Calculated properties

[rev-vdW-DF2//r2SCAN+rVV10] I/InP(110) with 4.1 I atoms nm⁻² adsorbed on the originally clean surface, removal of one surface atom as PI3(g), 1.47 nm² cell (remark: not checked against measurements; a rebuilt layer, which a real surface needn't reach; an upper bound): ΔE_rem (minimum over sites found, any ligands supplied by the surface) = 5.55 eV
[DD-r2SCAN] β-Ga2O3 (space group C2/m), Os on Ga's site, on the Ga site with 6 O neighbours at a mean 2.00 Å, net spin 2 μB at charge +1 and 1 μB at charge 0: (1+/0) charge transition level above the VBM = 4.06 eV, donor ionization energy (1+/0) = 1.48 eV
[r2SCAN meta-GGA] SiO2 (space group P3121), (11-20) surface, α-quartz structure, 17.2 Å slab, relaxed in the 1×1 cell, a corrugated cut whose sides interlock by 1.41 Å, with O outermost on both sides (remark: may depend on the slab's thickness; the slab may have begun to change phase, so it may depend on the thickness; the clean faces are a reconstruction, which may need heat to form; on a k-mesh that may miss the band edges): theoretical slab bandgap with surface states = 5.76 eV
[r2SCAN meta-GGA] cubic NiAl (space group Pm-3m, No. 221), cleavage fracture on a (110) plane decorated with Cu_Ni substitutional defects, 2.16 Cu per nm² or 1 per 4 primitive cells of the plane, neutral cell, cut between atomic planes 2.02 Å apart, with Ni and Al outermost on both sides, with Cu on the relaxed surface after cleaving: vacuum work function (of the face with Cu) = 4.85 eV
[rev-vdW-DF2] the reaction Ir(CH2CHCH2)(CO)3* → Ir(CO)3* + CH2CHCH2* on Ir(211) precovered with 5.5 H per nm², 1.82 nm² cell (remark: this method missed its lab check on clean surfaces' barriers; the barrier may be far too high, as the path may not begin at the reactant's lowest pose): E_TS − E(gas-phase reactant) = -2.73 eV, ΔE_a,app (covered − clean), with gas-phase reference states = 1.04 eV
[r2SCAN+rVV10 on rescaled rev-vdW-DF2 geometries] interstitial Cl beneath the Si-terminated C49-TiSi₂(021) surface, axes a < c < b, 1.2 Cl atoms/nm², most stable site up to 2.37 Å deep (remark: the same calculation in rev-vdW-DF2 missed its lab check on pure metals; the real surface would probably be partly covered by its own adatoms; metastable, as a structure with a displaced host atom lies over 1 eV lower): absorption energy of chlorine with respect to gaseous HCl minus half a molecule of H₂ (negative values are exothermic) = 5.57 eV, ΔE relative to on-surface Cl = 7.03 eV
[G0W0@ωB97X-D3(BJ)//ωB97X-D3(BJ)] gaseous BH2(OtBu), name: (tert-butoxy)borane: binding energy of the occupied level numbered 1 from the HOMO, degenerate sets counted once = 10.9 eV, binding energy of the occupied level numbered 2 from the HOMO, degenerate sets counted once = 11.5 eV, binding energy of the occupied level numbered 3 from the HOMO, degenerate sets counted once = 12.3 eV, binding energy of the occupied level numbered 4 from the HOMO, degenerate sets counted once = 13.1 eV, binding energy of the occupied level numbered 5 from the HOMO, degenerate sets counted once = 13.5 eV, binding energy of the occupied level numbered 6 from the HOMO, degenerate sets counted once = 13.5 eV
[r2SCAN on HSE06 geometries] wurtzite AlN (space group P63mc), Pt on Al's site, charge +2, spin 1/2, about Cs symmetry, nucleus: N with 4 Al at 1.86 to 1.91 Å, 4.78 Å from the atom with the most spin, mean of 2 alike: quadrupolar coupling constant C_Q for nitrogen-14 = 0.05 MHz, ∫(ρ↑ − ρ↓) dV over the atom's Voronoi cell = 0.022 electrons
[r2SCAN ΔSCF] amorphous In-Ga-Zn oxide (In:Ga:Zn = 1:1:2), O atom (of those within 4 Å) whose 1s level changes most at interstitial H (charge -1) (remark: not checked against measurements; a learned potential made the glass; some sites include a lasting rearrangement of the glass; most sites probably have a lower form): 1σ of the O 1s CLS (N = 33 sites) = 0.38 eV
[PBEsol on HSE06 geometries] monoclinic HfO2 (space group P21/c), Mg on Hf's site next to Ta on Hf's site, charge 0, spin 1/2, about C1 symmetry (remark: this charge is never the stable one): net unpaired spin on all hafnium atoms combined = -0.03 electrons, net unpaired spin on all magnesium atoms combined = 0.00 electrons, net unpaired spin on all oxygen atoms combined = 1.04 electrons, net unpaired spin on all tantalum atoms combined = 0.00 electrons
[r2SCAN meta-GGA] tetragonal MoSi₂ (space group I4/mmm, No. 139), Co diffusion by exchange with a vacancy, on Mo's site, paired with a vacancy of Mo (remark: this method missed its lab check; may not be converged with the cell's size; an upper bound; a lower path may be missing): extrinsic diffusion activation energy (fixed vacancy concentration) = 6.20 eV
[r2SCAN+rVV10] amorphous La2Hf2O7, reaction La-O + HF → La-F + H-O of one molecule with one La-O bond, at one 2.28 Å bond picked for a low product, with the attacked La bonded to 7 O, and the leaving O to 3 La at angles of 91° and 147° to the bond (remark: this method missed its lab check on reaction energies; a learned potential made the glass; other bonds change too; the search is unsure in glasses with a metal; the molecule falls apart with no barrier): energy change on reaction, starting from the free gas and the gas-free glass (negative when favoured) = -2.29 eV
[r2SCAN+rVV10] Mg at the coincidence interface of Rh(111) with two sheets of graphene, most stable site, one solute atom per 0.81 nm², matched at 13:16 surface cells, rotated by 13.9°, graphene strained by -1.6% and -1.6% (remark: an idealized interface, with no sites tried inside the graphene): nearest Rh neighbour distance from the Mg solute = 2.73 Å, nearest C neighbour distance from the Mg solute = 3.14 Å, Bader partial charge of the Mg impurity atom = 1.58 e, magnesium solute atomic volume from Voronoi analysis = 17.3 Å³
[RPBE//rev-vdW-DF2] H-elimination step cyclo[CH₂CH₂CH₂CH₂CH₂]* → cyclo[CH₂CH₂CH₂CH₂CH]* + H* on an Pt(111) slab (remark: the reactant is unbound in this method, so this means little): E_TS − E_IS, with the adsorbed reactant as initial state = 0.86 eV
[r2SCAN meta-GGA] cubic HfC (space group Fm-3m, No. 225), point defect Ge_C, rich limits set by the pure elements or spontaneous vacancies, ignoring other compounds (remark: not checked against measurements): defect formation energy of dissolved Ge, Hf-rich chemical potentials, bulk Ge reference = 2.10 eV, defect formation energy of dissolved Ge, C-rich chemical potentials, bulk Ge reference = 3.54 eV
[DFT (PBEsol)] Pca2₁ Hf₀.₂₅Zr₀.₇₅O₂ with 6.25% Si on the cation sites, stress-free, one quasi-random Zr23Hf7Si2O64 cell, single domain, axis 1 the long one and 3 along the polarization as counted from fluorite (remark: not checked against measurements; a more distorted form of the stress-free polar phase is lower): elastic tensor component C44 = 74 GPa, elastic tensor component C55 = 44 GPa, elastic tensor component C66 = 91 GPa
[harmonic transition-state theory on optB88-vdW//rev-vdW-DF2] reaction Si2Cl6* → 2 SiCl3* on Si-terminated CoSi2(111) precovered with 3.4 acac per nm², 1.49 nm² cell, acac: acetylacetonate (remark: the same calculation in rev-vdW-DF2 missed its lab check on clean surfaces' barriers; the layer has a lower arrangement that the search missed; counts from the reactant's rearranged layer; the top may be too high, as its layer is in a higher form than the reactant's; the barrier may be too low, as DFT didn't follow the whole path; may be too fast, as any rise to the separated fragments isn't counted): log10 of the reactive uptake coefficient at 300 °C, excluding site blocking by the layer = -5.2
[r2SCAN+rVV10] a Si dangling bond (backed by two Si and one O) near the interface of SiO2 on Si0.75Ge0.25(001) strained to Si, 0.7 Å into the Si0.75Ge0.25 from interface 2, total charge 0, reaction: Si• + H2O → Si-OH + H (remark: one path at one site in one model; the bonds that change differ from those named; the released atom ends up bonded, not free; only one step of a longer route, starting from an intermediate; not checked against measurements): energy of the transition state with respect to the neutral dangling bond plus free H₂O = 0.59 eV
[HSE06 hybrid DFT] ferroelectric LiTaO₃ (space group R3c, No. 161), point defect Ga_Ta, with the pure elements as reservoirs (remark: a hybrid suits this metal reservoir poorly; not checked against measurements): charge-state +2 formation energy (E_F at the VB maximum) = 5.27 eV
[PBEsol on HSE06 geometries] 4H-SiC, point defect Auᵢ, 4H polytype, charge 0, spin 1/2, about C1 symmetry, nucleus: Si with 4 C at 1.81 to 1.90 Å, 2.69 Å from the atom with the most spin (remark: this charge is never the stable one): ∫(ρ↑ − ρ↓) dV over the atom's Voronoi cell = 0.042 electrons
[ωB97M-V/C-PCM//B3LYP-D4] neutral Si–O bond hydrolysis in Si(OH)F₂–OSiH₃ (SiO₂ cluster model) in water, 6 further explicit waters, in pure water, associative path (remark: this method missed its lab check): Gibbs free energy barrier at 25 °C (largest rise from the reactants or any preceding minimum) = 36.0 kJ/mol, base-10 logarithm of the per-bond Eyring rate (s⁻¹) in neat water at 25 °C = 6.5
[ωB97X-D3(BJ)] gaseous Ru(cyclo[CHCHCHCHN])(CH3): μ_tot = 0.89 D
[r2SCAN+rVV10 with PBEsol's Born charges and ε∞] anatase TiO2 with 1 Sc for Ti and 1 interstitial Li in 16 formula units, lowest arrangement found, stress-free, space group Pmm2, the ideal anatase cell's axes a ≤ b, single domain at 0 K and fixed strain (remark: this method missed its lab check; the cell is polar, so this may be a frozen ferroelectric's response): effective k value along a over ±1 MV/cm = 72.2, ΔP_a at E = 1 MV/cm = 6.31 μC/cm², energy-storage density W at E = 1 MV/cm (E ∥ a) = 2.95 J/cm³
[PBEsol (partly with r2SCAN force constants) + T-matrix] rhombohedral ZnInGaO₄ (space group R3m, No. 160), point defect W_Ga, ordered model, charge +3 (remark: not checked against measurements; the defect's scattering is probably a little low; a charged defect's resonance can depend on the cell's size; the real, disordered material conducts heat much less well): lowest-lying phonon scattering resonance frequency, phase-shift derived, sharp or broad = 2.4 THz